Simulation summary

With r2SCAN+U+rVV10, we obtain for VO4BFH (P212121) a shear modulus of 48 GPa and a Young's modulus of 115 GPa. With HSEsol, we obtain for RuBi3Ag20F32 (I-4) a volume of 13.6 Å³/atom. Calculations on MgSi4C4O (P3m1) with r2SCAN+rVV10 yield a formation energy of -0.81 eV/atom. Calculations on a (100) slab of Ga2BeSe4 (I-4) with r2SCAN+rVV10 yield an ionization potential of 5.99 eV. Calculations on CaGe2 (P-3m1) with r²SCAN yield a bulk modulus of 57 GPa. Calculations on SnNi2Mg3 (Fd-3m) with r2SCAN+rVV10 yield a density of 5.09 g/cm³, an energy above competing phases of -14 meV/atom, a cohesive energy of 3.34 eV/atom and a states at Fermi level of 0.48 per eV per atom. Calculations on Bi2NiY5 (Pnma) with PBEsol yield a volume of 26.6 Å³/atom. With r²SCAN, we obtain for IrRhSb (Pnma) a formation energy of -0.09 eV/atom.